Crystal, Symmetry, System, experiment, Functional, Remark, Result
α-BeO, -, Co interstitial (Co_i), -, G₀W₀@r2SCAN + r2SCAN relaxation energies, a lower state may be missing; less sure for a partly filled d or f shell; the host's gap may be too narrow; not converged with the cell's size; not checked against measurements, E(0/−) - E_VBM 8.08 eV
α-Al2O3, R-3c, "Mg on Al's site next to a vacancy of O, in its lowest form at each charge", -, DD-r2SCAN, not checked against measurements, "E(+/0) - E_VBM 4.89 eV; dε(+1/0)/dP, referenced to the VBM -13 meV/GPa; pressure dependence of the (+1/0) level depth below EC, d(EC − ET)/dP 63 meV/GPa"
zinc-blende BN, -, "substitutional Cr on the B site (Cr_B), lowest-energy configuration for each charge state", -, r²SCAN, not checked against measurements, "E(0/−) - E_VBM 3.92 eV; dε(0/-1)/dP, referenced to the VBM 8 meV/GPa; pressure dependence of the (0/-1) level depth below EC, d(EC − ET)/dP -5 meV/GPa"
monoclinic HfO2, -, "substitutional Al on the Hf site (Al_Hf), overall spin moment 1 μB when the defect charge is 0, 0 μB when it is -1", -, DD-r2SCAN, the same atoms are lower as another defect, E(0/−) - E_VBM 1.38 eV; E_CBM - E(0/−) 5.20 eV
ordered In0.125Al0.875N, "Cm, #8", "substitutional Au on the Al site (Au_Al), ordered compound, not a random alloy, Wyckoff site 4b, 4 × N at d_avg = 1.90 Å", -, DD-RSH-CAM, "spin-orbit coupling matters here, and is left out; less sure for a partly filled d or f shell; a lower state may be missing", E(+/0) - E_VBM 1.44 eV; E_CBM - E(+/0) 3.79 eV; E(0/−) - E_VBM 2.16 eV; E_CBM - E(0/−) 3.07 eV
zinc-blende Si0.5Ge0.5, "F-43m, #216", "substitutional Mn on the Si site (Mn_Si), atomically ordered alloy, global-minimum geometry for each charge state q", -, HSE06, not checked against measurements, "E(−/2−) - E_VBM 0.68 eV; dε(-1/-2)/dP, referenced to the VBM 9 meV/GPa; pressure dependence of the (-1/-2) level depth below EC, d(EC − ET)/dP -26 meV/GPa"
Sn on Se's site in free-standing monolayer 2H-WSe2, -, -, -, dielectric-dependent range-separated hybrid r2SCAN, a charge is only barely stable; such values missed their lab check, E(−/2−) - E_VBM 2.49 eV; E_CBM - E(−/2−) 0.09 eV; vacuum-aligned ε(-1/-2) -3.28 eV
In_Mo point defect in suspended monolayer 2H-MoS2, -, -, -, r2SCAN+rVV10, such values missed their lab check, E(+/0) - E_VBM -0.02 eV; E_CBM - E(+/0) 1.79 eV; vacuum-aligned ε(+1/0) -6.18 eV; E(0/−) - E_VBM 1.13 eV; E_CBM - E(0/−) 0.64 eV; vacuum-aligned ε(0/-1) -5.03 eV
trigonal YOF, -, substitutional H on the F site (H_F), -, r2SCAN with HSE06 band edges, the carriers may be the host's own; a charge may not be stable; the host's gap may be too narrow, E(0/−) - E_VBM 6.09 eV; E_CBM - E(0/−) 0.55 eV; E(−/2−) - E_VBM 6.28 eV; E_CBM - E(−/2−) 0.36 eV
β-Si3N4, "P6_3/m, #176", "substitutional As on the Si site (As_Si), overall spin moment 1 μB when the defect charge is -2, 0 μB when it is -3", -, HISS, it has rearranged away from the named sites; one charge is never the lowest (negative U); this method missed its lab check, E(2−/3−) - E_VBM 5.39 eV; E_CBM - E(2−/3−) 1.23 eV
Hf-site Sn in free-standing 1T-HfSe2 single layer, -, -, -, r2SCAN+rVV10, such values missed their lab check, E(0/−) - E_VBM 0.75 eV; E_CBM - E(0/−) 0.20 eV; vacuum-aligned ε(0/-1) -5.15 eV; E(−/2−) - E_VBM 1.11 eV; E_CBM - E(−/2−) -0.16 eV; vacuum-aligned ε(-1/-2) -4.79 eV
rock-salt MgO, -, Ti interstitial (Ti_i), -, G₀W₀@r2SCAN + r2SCAN relaxation energies, a lower state may be missing; the guest may have taken a host atom's site; less sure for a partly filled d or f shell; an unsure finite-size correction; the host's gap may be too narrow; not converged with the cell's size; not checked against measurements, E(4+/3+) - E_VBM 2.50 eV
adsorbed Cl adatom on a free-standing single puckered layer of SnSe, -, -, -, HSE06, one charge is never the lowest in HSE06 (negative U); such values missed their lab check, E(+/0) - E_VBM 0.48 eV; E_CBM - E(+/0) 1.12 eV; vacuum-aligned ε(+1/0) -4.29 eV; E(0/−) - E_VBM 0.38 eV; E_CBM - E(0/−) 1.22 eV; vacuum-aligned ε(0/-1) -4.39 eV
interstitial Cu in OSG (SiCOH) (a quarter of bridging linkages CH2), -, "cell average, taking the minimum-energy configuration from each cell", -, HSE06 on r2SCAN geometries, not checked against measurements; the glass is a bond-switching model; an electronic state is unsure; this method may prefer other sites; inside a band, E(2+/+) - E_VBM -0.38 eV
zinc-blende InAs, -, substitutional B on the As site (B_As), -, r2SCAN+rVV10 with HSE06 band edges, "a charge may not be stable; spin-orbit coupling matters here, and is left out; this method missed its lab check", E(−/2−) - E_VBM 0.30 eV; E_CBM - E(−/2−) 0.13 eV
zinc-blende AlAs, F-43m, "C on As's site next to O on As's site, in its lowest form at each charge", -, HSE06, the pair may not be bound; not checked against measurements, "E(0/2−) - E_VBM 1.81 eV; dε(0/-2)/dP, referenced to the VBM -13 meV/GPa; pressure dependence of the (0/-2) level depth below EC, d(EC − ET)/dP -8 meV/GPa"
bixbyite In2O3, Ia-3, interstitial Li, -, DD-RSH-CAM + a hydrogenic model with r2SCAN's band mass, a lower state may be missing; the host's gap may be too wide; this method missed its lab check, E(+/0) - E_VBM 3.65 eV; E_CBM - E(+/0) 0.03 eV
zinc-blende GaAs, -, "substitutional Cu on the Ga site (Cu_Ga), lowest-energy configuration for each charge state", "GaAs (F-43m): defect level above the valence band = 0.14 eV (for Cu, acceptor, second of five levels)", r²SCAN, -, "E(−/2−) - E_VBM 0.42 eV; dε(-1/-2)/dP, referenced to the VBM 7 meV/GPa; pressure dependence of the (-1/-2) level depth below EC, d(EC − ET)/dP 104 meV/GPa"
tetragonal ZrO2, -, substitutional Ru on the Zr site (Ru_Zr), -, HSE06, less sure for a partly filled d or f shell; the host's gap may be too narrow, E(−/4−) - E_VBM 4.22 eV; E_CBM - E(−/4−) 1.51 eV
α-GaN, -, O interstitial (O_i), -, G₀W₀@r2SCAN + r2SCAN relaxation energies, a lower state may be missing; the host's gap may be too narrow; not converged with the cell's size; not checked against measurements, E(+/0) - E_VBM 0.96 eV
cubic diamond (C), -, Pt at a substitutional site (Pt_C), -, G₀W₀@r2SCAN + r2SCAN relaxation energies, "spin-orbit coupling matters here, and is left out; less sure for a partly filled d or f shell; an unsure finite-size correction; the host's gap may be too narrow; not converged with the cell's size; not checked against measurements", E(2+/+) - E_VBM 1.45 eV
Si2ON2, "Cmc2_1, #36", substitutional Ni on the Si site (Ni_Si), -, HSE06, less sure for a partly filled d or f shell; the host's gap may be too narrow; this method missed its lab check, E(+/0) - E_VBM 0.45 eV; E_CBM - E(+/0) 6.15 eV; E(0/−) - E_VBM 1.10 eV; E_CBM - E(0/−) 5.50 eV; E(−/2−) - E_VBM 3.38 eV; E_CBM - E(−/2−) 3.22 eV
diamond cubic Si, -, "N–vacancy pair (N_Si–V_Si), lowest-energy configuration for each charge state", -, DD-r2SCAN, the spin is unsure, "E(0/−) - E_VBM 0.79 eV; dε(0/-1)/dP, referenced to the VBM -45 meV/GPa; pressure dependence of the (0/-1) level depth below EC, d(EC − ET)/dP 28 meV/GPa"
4H-SiC, P63mc, "interstitial Rh, net spin 0 μB at charge +3 and 1 μB at charge +2", -, HSE06, -, E(3+/2+) - E_VBM 0.62 eV; E_CBM - E(3+/2+) 2.52 eV
ferroelectric LiNbO3, R3c, interstitial Mo, -, HSE06, a lower state may be missing; less sure for a partly filled d or f shell; a charge may not be stable; the host's gap is unsure; the guest may have taken a host atom's site; this method missed its lab check, E(5+/4+) - E_VBM 2.77 eV; E_CBM - E(5+/4+) 2.46 eV
α-quartz SiO2, "P3_221, #154", "C–H complex (C_O–H_i), lowest-energy configuration for each charge state", -, HSE06, not checked against measurements, "E(0/−) - E_VBM 5.13 eV; dε(0/-1)/dP, referenced to the VBM 22 meV/GPa; pressure dependence of the (0/-1) level depth below EC, d(EC − ET)/dP 83 meV/GPa"
Zr_W point defect in suspended monolayer 2H-WS2, -, -, -, HSE06, depends on the cell's size; such values missed their lab check, E(+/0) - E_VBM -0.10 eV; E_CBM - E(+/0) 2.47 eV; vacuum-aligned ε(+1/0) -6.22 eV
alpha-TeO2, P41212, As on O's site, -, HSE06, the host's gap may be too narrow; not checked against measurements, E(3+/+) - E_VBM 2.19 eV; E_CBM - E(3+/+) 2.02 eV; E(+/−) - E_VBM 2.24 eV; E_CBM - E(+/−) 1.97 eV
zircon (ZrSiO4), -, "O-site vacancy (V_O), lowest-energy configuration for each charge state", -, DD-r2SCAN, not checked against measurements, "E(0/−) - E_VBM 6.62 eV; dε(0/-1)/dP, referenced to the VBM 22 meV/GPa; pressure dependence of the (0/-1) level depth below EC, d(EC − ET)/dP 4 meV/GPa"
β-Ga2O3, "C2/m, #12", "substitutional As on the O site (As_O), 3-fold Ga-coordinated O site, mean distance 1.91 Å, total magnetic moment 0 μB for q = +3 and 1 μB for q = +2, metastable configuration for q = +3", -, HISS, it has rearranged away from the named sites; one charge is never the lowest (negative U); this method missed its lab check, E(3+/2+) - E_VBM 3.18 eV; E_CBM - E(3+/2+) 2.21 eV
zinc-blende ZnSe, "F-43m, #216", substitutional Co on the Zn site (Co_Zn), -, r2SCAN with HSE06 band edges, less sure for a partly filled d or f shell; the host's gap may be too narrow; this method missed its lab check, E(0/−) - E_VBM 2.23 eV; E_CBM - E(0/−) 0.20 eV
InGaZnO4, P2/m, "Re on Ga's site, with its cations ordered, in its lowest form at each charge", -, DD-r2SCAN, not checked against measurements, "E(3+/2+) - E_VBM 1.43 eV; dε(+3/+2)/dP, referenced to the VBM -29 meV/GPa; pressure dependence of the (+3/+2) level depth below EC, d(EC − ET)/dP 52 meV/GPa"